Computed values

N₂O(ads) on bare monoclinic-phase HfO₂(001), molecular adsorption, coverage 0.95 nm⁻²
functional: r2SCAN+rVV10
remark: the surface is metastable, as it has a lower form
q_ads (Bader, net): -0.65 e
adsorbate-induced shift of the vacuum level: 0.24 eV

ZnEt2 adsorbed on bare rutile GeO2(110), coverage 0.93 per nm², reacted: split into ZnC2H5 (on O) and C2H5 (on Ge), 1 Zn-C bond opened
functional: r2SCAN+rVV10
remark: not checked against measurements; depends on the slab's thickness; other products may be lower
ΔE_ads, reactive, from the gas phase (exothermic < 0): -2.88 eV

wurtzite GaN [P63mc], Ir on Ga's site, charge -1, spin 3/2, about C3v symmetry, nucleus: Ga with 4 N at 1.90 to 1.96 Å, 3.19 Å from the atom with the most spin, mean of 6 alike
functional: PBEsol on HSE06 geometries
⁶⁹Ga quadrupole coupling constant: -12.1 MHz
Voronoi spin population of the atom: 0.022 electrons

zinc-blende CdTe [F-43m], point defect V_Te, charge +2, atom: Cd with 3 Te at 2.76 Å, 3.6 Å from the defect
functional: DFT-r2SCAN
ground-state Bader charge of Cd: 0.57 e
Δq_Bader(Cd) relative to the pristine bulk: -0.03 e

amorphous multicomponent oxide with In, Ga and Zn cations in a mole ratio of 1:4:1, O atom (bonded to 3 Ga and 1 Zn; 2.90 Å from the defect) at interstitial H (charge -1; as a hydroxyl; nearest metals Ga at 2.4 Å, Ga at 2.5 Å, Ga at 2.6 Å, Ga at 3.0 Å and In at 3.1 Å)
functional: DFT-r2SCAN
remark: such values missed their lab check; a learned potential made the glass; metals trap two of the electrons, and in HSE06 such forms are almost never as stable as charge +1
¹⁷O C_Q: 3.76 MHz
asymmetry parameter η of the electric field gradient tensor: 0.85

zircon-type ZrSiO₄, point defect N_O, charge +2, spin 1/2, about C1 symmetry, nucleus: Zr with 8 O at 2.04 to 2.53 Å, 3.43 Å from the atom with the most spin
functional: DFT-HSE06
remark: a lower, rearranged state exists; the isotropic part lacks core polarization
⁹¹Zr dipolar hyperfine term T (A∥ = a_iso + 2T): -1.13 MHz

reaction Ti(N(CH3)2)2Cl2* → Ti(N(CH3)2)Cl2* + N(CH3)2* on Si-terminated C54-TiSi2(111) precovered with 5.1 I per nm², 1.36 nm² of surface per periodic cell
functional: harmonic transition-state theory on r2SCAN+rVV10//rev-vdW-DF2
remark: the same calculation in rev-vdW-DF2 missed its lab check on clean surfaces' barriers; the surface itself rearranges; only an estimate, as no saddle converged; may be too fast, as any rise to the separated fragments isn't counted
log10 k_fwd (s⁻¹) at 200 °C: 1.6
log10 k_fwd (s⁻¹) at 300 °C: 3.2
log10 k_fwd (s⁻¹) at 400 °C: 4.3

reaction H2O* + O* → 2 OH* on Si-terminated NbSi2(10-12) precovered with 13.7 O per nm², 1.53 nm² of surface per periodic cell
functional: r2SCAN+rVV10//rev-vdW-DF2
remark: the same calculation in rev-vdW-DF2 missed its lab check on clean surfaces' barriers; the layer has a lower arrangement that the search missed; the surface itself rearranges; the layer rearranges into a higher form than its reference, and a lower one may exist; may include a further rebuilding of the surface; the barrier may be too low, as DFT didn't follow the whole path
E_TS(covered) − E_TS(clean), both relative to the gas phase: -0.91 eV

AlTiN₂ [I4₁/amd], point defect Rhᵢ, atomically ordered alloy
functional: DFT-r2SCAN
remark: not checked against measurements
E_sol(Rh) vs. bulk Rh: 8.34 eV

gaseous MoBr(CO), name: bromo(carbonyl)molybdenum
functional: binary-encounter-Bethe (BEB) theory on G0W0 levels//ωB97X-D3(BJ)
remark: not checked against measurements
maximum total electron ionization cross section σ_max: 13.5 Å²
E(σ_max) for electron-impact ionization: 66 eV

BiSbTe₃ [P2/m], point defect Ta_Sb, alloy with ordered site occupancies, growth conditions best suited to forming the defect, μ_Ta − μ_Ta(elemental) = -0.84 eV, μ_Sb − μ_Sb(elemental) = 0 eV
functional: r2SCAN+rVV10 with HSE06 band edges
remark: an unsure finite-size correction; not checked against measurements
E_f(q = +2, E_F = E_VBM): 0.42 eV
E_f(q = +1, E_F = E_VBM): 0.85 eV
E_f(q = 0, E_F = E_VBM): 1.40 eV
defect formation enthalpy with the Fermi energy at midgap: 1.03 eV

amorphous multicomponent oxide with In, Ga and Zn cations in a mole ratio of 10:1:1, O atom (bonded to 2 In, 1 Ga and 1 Zn; 3.87 Å from the defect) at interstitial H (charge -1; as a hydroxyl; nearest metals In at 2.4 Å, In at 2.7 Å, In at 2.8 Å, Ga at 2.9 Å and In at 3.4 Å)
functional: DFT-r2SCAN
remark: not checked against measurements; a learned potential made the glass; the structure isn't a minimum in HSE06; it may ionize in a larger cell; metals trap two of the electrons, and in HSE06 such forms are almost never as stable as charge +1; includes a lasting rearrangement of the glass; without the cell's charged background, about 0.2 eV higher per unit of positive charge; with the core hole its sign may differ
O 1s binding energy shift in the initial-state approximation, relative to the O mean in the pristine film: 0.44 eV
change in the atom's initial-state O 1s binding energy on introducing the defect: 0.00 eV

wurtzite GaN with Be on 4.17% of the cation sites and Si on 4.17% of the cation sites, stress-free, one quasi-random Ga44Be2Si2N48 cell, uniform polarization reversal through the layered hexagonal structure
functional: DFT-r2SCAN
remark: the same calculation in r2SCAN+rVV10 missed its lab check; real films switch at far lower fields
intrinsic coercive field for forward switching, from the steepest slope of the energy path: 38.1 MV/cm
intrinsic coercive field from the maximum slope of the switching path, backward: 37.6 MV/cm

(111) face of bare silver, ordered monolayer of the sulfonic acid C4H10O3S (R-SO3H → RSO3* + ½ H2, R = butyl), coverage 3.47 molecules nm⁻², 1 per surface cell
functional: optB88-vdW on rev-vdW-DF2 geometries
remark: this kind of calculation missed its lab check; such changes were mostly too negative; noisy by about 0.05 eV
coating-induced work function change: -0.76 eV

hydroxyl-covered (0001) face of alpha-Al₂O₃ with 15.3 bridged OH groups/nm², band of the O-H stretch of weakly hydrogen-bonded OH bonded to two Al (one mode per cell) at the reacting site after the step O-H* + SiPh(OMe)3 → O-SiPh(OMe)2* + MeOH, cell covering 1.4 square nanometres
functional: DFT-PBEsol
remark: not checked against measurements; the product may have lower forms
IR intensity per cell with the field normal to the surface: 110 km/mol

wurtzite ZnS with Cd on 50% of the cation sites, stress-free, one quasi-random Zn24Cd24S48 cell, single domain
functional: DFT-HSE06
remark: not checked against measurements
effective thin-film piezoelectric constant d33,f, clamped in plane, along c: 2.57 pm/V